BaFeSn [Pmma] by DFT-r2SCAN => crystallographic density D_x 5.75 g cm⁻³, energy above the convex hull of competing phases 72 meV atom⁻¹, cohesive energy (E_coh) 3.81 eV per atom, total DOS at the Fermi energy 0.47 per eV per atom
Cr3WO6 [R-3] by r²SCAN+U => bulk modulus 165 GPa
Nb5Co4Ge [C2/m] by DFT-r2SCAN => volume 14.4 Å³ per atom
Cr3Si-type Nb3Si by DFT-r2SCAN => bulk modulus 185 GPa